Simulation summary

R-3m KLaTe2(0001) on R-3 La4Ti3O12(0001) by r2SCAN+rVV10 => ideal work of separation (W_sep) 0.661 J/m^2, shortest interatomic distance across the interface 2.55 Å, interface dipole barrier -1.00 eV
α-Li₃N(112̄0)/monoclinic TaON(111) by r2SCAN+rVV10 => ideal work of separation (W_sep) 2.73 J/m^2, shortest interatomic distance across the interface 1.92 Å, interface dipole barrier -1.64 eV